Simulation summary

InAuSb2 (R3m), on the lattice of InGaSb2 by GGA-PBE -> DOS near E_F (about ±0.2 eV) 0.665 states/eV per atom, ⟨v_F⟩ 5.695 10⁵ m/s
CoPtFe6 (#123), (110) in-plane biaxial strain of +3% by GGA-PBEsol (remark: doubtful) -> strain energy 16.22 meV per atom
WGeSi (#63), (010) in-plane biaxial strain of +1% by GGA-PBEsol -> strain energy 4.141 meV per atom, average in-plane normal stress (+ tensile, − compressive) 4.670 GPa
Sn3ZrS8, atomically thin sheet, both in-plane lattice constants changed by -2.4% by r²SCAN -> ⟨d_NN⟩ 2.545 Å, height difference Δz between the highest and lowest atoms 3.069 Å, shortest Zr nearest-neighbour distance 2.547 Å, distance from Zr to its farthest first-shell neighbor 2.594 Å
D022 titanium trialuminide (#139), under uniaxial strain of -0.8% in the [110] direction by r²SCAN -> DOS near E_F (about ±0.2 eV) 0.400 states/eV per atom, ⟨v_F⟩ 5.040 10⁵ m/s, strain energy 0.954 meV per atom, uniaxial tensile stress (negative in compression) -2.340 GPa
vacancy-ordered double perovskite Rb2HfCl6 (Fm-3m) by r²SCAN -> ΔE_f -2.30 eV per atom
MgCu2Se2 (P-4m2) by GGA-PBE (remark: without LO-TO splitting) -> highest-frequency Γ mode without LO–TO splitting 272 cm^-1
HfSSe (#10), under uniaxial strain of -0.5% in the [001] direction by PBE+D3(BJ) -> strain energy 0.248 meV per atom, uniaxial tensile stress (negative in compression) -0.627 GPa
GaAl5N6 (#123) by BLYP -> electron effective mass m* 0.56 m₀
PbBr2 (lead bromide), atomically thin sheet, both in-plane lattice constants changed by +2.4% by GGA-PBEsol -> strain energy 3.435 meV per atom, avg. in-plane σ_2D (tension > 0) 0.440 N/m
Re2CrBa4O12 (#166) by r²SCAN -> highest spin magnetic moment among all atomic sites 2.700 Bohr magnetons
VZrHf2 (#44), (001) in-plane biaxial strain of +0.5% by GGA-PBE -> mean atomic volume 20.6 A^3/atom